DFT results

the bimolecular gas-phase exchange TiH₂Br₂ + AlH₃ → TiH₃Br + AlH₂Br was studied in r2SCAN-D4//ωB97X-D3(BJ) (remark: not checked against measurements), where its enthalpy change of the reaction at 298 K equals 52.6 kJ mol⁻¹.